Computed values

- GaAs in P63mc, No. 186, shear displacement of 1/3[-12-10] across the (10-10) slip plane, cut through the narrow interlayer gap, 1.15 Å wide: HSE06 on r2SCAN geometries (remark: not checked against measurements) unstable stacking fault energy (relaxed only along the normal) 1856 mJ/m²
- InP in F-43m, No. 216, shear displacement of 1/2[1-10] across the (111) slip plane, shuffle-type slip, 10×10²⁰ e⁻/cm³ of free carriers: HSE06 on r2SCAN geometries (remark: not checked against measurements) unstable stacking fault energy (also relaxed sideways) 660 mJ/m²
- NiSi2 in Fm-3m, slip by 1/2[1-10] on (111), between atomic planes 1.55 Å apart: LDA on r2SCAN geometries (remark: not checked against measurements) unstable stacking fault energy (relaxed only along the normal) 1106 mJ/m²
- SiC in P63mc, No. 186, shear displacement of 1/3[-12-10] across the (10-10) slip plane, cut through the narrow interlayer gap, 0.89 Å wide: LDA on r2SCAN geometries (remark: not checked against measurements) unstable stacking fault energy (relaxed only along the normal) 4424 mJ/m²
- Mg in P63/mmc, No. 194, shear displacement of 1/3[-12-10] across the (10-11) slip plane: LDA on r2SCAN geometries (remark: not checked against measurements) unstable stacking fault energy (also relaxed sideways) 306 mJ/m²
- Ru in Fm-3m, slip by 1/6[11-2] on (111), under 3% tensile strain along the plane's normal, counting the work against that constant stress: DFT (r2SCAN) (remark: not checked against measurements) unstable stacking fault energy (relaxed only along the normal) 472 mJ/m², fraction of the slip at the energy's maximum (relaxed only along the normal) 0.48, greatest restoring stress (relaxed only along the normal) 9.97 GPa, fault energy after the whole slip (relaxed only along the normal) -426 mJ/m²
- TiO2 in P42/mnm, slip by [100] on (001), between atomic planes 1.48 Å apart: HSE06 on r2SCAN geometries (remark: not checked against measurements; the crystal is soft or unstable, so it depends on the cell's height; the crystal came apart on this path, so it's no barrier to slip) unstable stacking fault energy (relaxed only along the normal) 3252 mJ/m²
- Pt3Ti in Pm-3m, No. 221, shear displacement of 1/2[110] across the (001) slip plane, cut between adjacent atomic planes with a spacing of 1.96 Å: DFT (r2SCAN) (remark: not checked against measurements) unstable stacking fault energy (relaxed only along the normal) 900 mJ/m², fraction of the slip at the energy's maximum (relaxed only along the normal) 0.45, greatest restoring stress (relaxed only along the normal) 13.57 GPa, fault energy after the whole slip (relaxed only along the normal) -28.2 mJ/m²
- Ti2AlC in P63/mmc, slip by 1/3[11-20] on (0001), between atomic planes 2.28 Å apart: LDA on r2SCAN geometries (remark: not checked against measurements) unstable stacking fault energy (relaxed only along the normal) 1473 mJ/m²
- Au in Fm-3m, No. 225, shear displacement of 1/2[1-10] across the (111) slip plane: PBEsol on r2SCAN geometries (remark: not checked against measurements) unstable stacking fault energy (also relaxed sideways) 90.7 mJ/m²
- InN in P63mc, No. 186, shear displacement of 1/3[-12-10] across the (10-10) slip plane, interplanar spacing 2.05 Å at the slip plane, free-electron concentration 2×10²⁰ cm⁻³: HSE06 on r2SCAN geometries (remark: not checked against measurements; the cell has little or no gap) unstable stacking fault energy (relaxed only along the normal) 1632 mJ/m²
- ZnS in F-43m, No. 216, shear displacement of 1/2[1-10] across the (111) slip plane, shuffle-type slip, 10×10²⁰ e⁻/cm³ of free carriers: DFT (r2SCAN) (remark: not checked against measurements) unstable stacking fault energy (also relaxed sideways) 671 mJ/m², fraction of the slip at the energy's maximum (also relaxed sideways) 0.5
- Cd in P63/mmc, slip by 1/3[2-1-10] on (0001): LDA on r2SCAN geometries (remark: not checked against measurements; the true top may lie between two points) unstable stacking fault energy (also relaxed sideways) 80.2 mJ/m²
- CdTe in F-43m, No. 216, shear displacement of 1/2[1-10] across the (111) slip plane, cut between bilayers, i.e. shuffle set: LDA on r2SCAN geometries (remark: not checked against measurements) unstable stacking fault energy (also relaxed sideways) 408 mJ/m²
- AlSb in F-43m, No. 216, shear displacement of 1/2[1-10] across the (110) slip plane: PBEsol on r2SCAN geometries (remark: not checked against measurements) unstable stacking fault energy (relaxed only along the normal) 1059 mJ/m²
- BN in F-43m, No. 216, shear displacement of 1/2[1-10] across the (111) slip plane, shuffle-type slip, 10×10²⁰ e⁻/cm³ of free carriers: HSE06 on r2SCAN geometries (remark: not checked against measurements) unstable stacking fault energy (relaxed only along the normal) 7121 mJ/m²
- InAs in F-43m, No. 216, shear displacement of 1/2[1-10] across the (110) slip plane: PBEsol on r2SCAN geometries (remark: not checked against measurements) unstable stacking fault energy (also relaxed sideways) 935 mJ/m²
- Ir in Fm-3m, slip by 1/2[1-10] on (111): LDA on r2SCAN geometries (remark: not checked against measurements) unstable stacking fault energy (relaxed only along the normal) 1357 mJ/m²
- ZnTe in F-43m, No. 216, shear displacement of 1/2[1-10] across the (111) slip plane, shuffle set, 2% biaxial tensile strain in the slip plane: PBEsol on r2SCAN geometries (remark: not checked against measurements) unstable stacking fault energy (also relaxed sideways) 657 mJ/m²
- C in Fd-3m, slip by 1/6[11-2] on (111), in the glide set, with 2×10²⁰ free holes per cm³: DFT (r2SCAN) (remark: not checked against measurements) unstable stacking fault energy (relaxed only along the normal) 5696 mJ/m², fraction of the slip at the energy's maximum (relaxed only along the normal) 0.5, greatest restoring stress (relaxed only along the normal) 130.60 GPa, fault energy after the whole slip (relaxed only along the normal) 294 mJ/m²
- TaP in I41md, No. 109, [010](001) slip, cut between adjacent atomic planes with a spacing of 1.90 Å: RPBE on r2SCAN geometries (remark: not checked against measurements) unstable stacking fault energy (relaxed only along the normal) 2377 mJ/m²
- TiGe2 in Fddd, No. 70, shear displacement of 1/2[1-10] across the (001) slip plane, interplanar spacing at the slip plane 2.19 Å, lattice parameters b < a < c: DFT (r2SCAN) (remark: not checked against measurements) unstable stacking fault energy (also relaxed sideways) 1140 mJ/m², fraction of the slip at the energy's maximum (also relaxed sideways) 0.75
- RuAl in Pm-3m, No. 221, shear displacement of 1/2[1-11] across the (110) slip plane: LDA on r2SCAN geometries (remark: not checked against measurements) unstable stacking fault energy (relaxed only along the normal) 1151 mJ/m², fault energy after the whole slip (relaxed only along the normal) 724 mJ/m²
- GaP in F-43m, slip by 1/6[11-2] on (111), in the glide set, under 2% tensile biaxial strain in the plane: HSE06 on r2SCAN geometries (remark: not checked against measurements) unstable stacking fault energy (relaxed only along the normal) 1328 mJ/m², fault energy after the whole slip (relaxed only along the normal) 49.1 mJ/m²